Simulation summary

Compound & Case & Theory & Remark & Result \\
\hline
regular C-C bond with added 2 H near the interface of SiO$_{2}$ on the polar faces of 4H-SiC (model 4) & 1.1 Å into the 4H-SiC from interface 1, the Si face, (0001), of 4H-SiC against SiO2 & r²SCAN & one site in one model; the passivant doesn't stay bonded at the defect; its depth differs with its charge; the same calculation in HSE06 missed its lab check & E(+2/0) − E$_{V}$ in terms of the 4H-SiC valence band edge 0.04 eV \\
interstitial C near the interface of Al2O3 on 4H-SiC(0001) & 0.6 Å into the amorphous Al2O3 from interface 2, the C face, (000-1), of 4H-SiC against Al2O3, bonded to 1 C + 1 O at charge +2, bonded to 1 Al + 1 C + 1 O at charge -4 & r²SCAN & one site in one model; one charge is only metastable; the glass itself may hold the carrier; includes a wider rearrangement of the stack; the same calculation in HSE06 missed its lab check & E(0/-1) − E$_{V}$ in terms of the 4H-SiC valence band edge 2.45 eV \\